Computed values

With RPBE-D3(0) on r2SCAN+rVV10 geometries, we obtain for one Si atom on free-standing graphene with a single C vacancy whose 3 rim atoms are replaced by N (remark: r2SCAN+rVV10 missed the one such barrier measured; partly strain, at r2SCAN+rVV10's lattice constant) an E(TS) − E(sheet) − E(free atom) for passage through the sheet of -2.26 eV and an energy relative to an adatom on the pristine sheet, at the transition state for passing through of -1.83 eV.

With r2SCAN+rVV10, we obtain for one Nb atom on free-standing 1H-MoS₂ single layer with one column of S (upper and lower) substituted by O (remark: this method missed its lab check) a saddle-point energy for passing through, measured from the free-atom limit of -1.21 eV, an ETS for penetration vs. bulk Nb of 5.55 eV and a transition-state energy for passing through the sheet, relative to an adatom on the pristine sheet of 1.45 eV.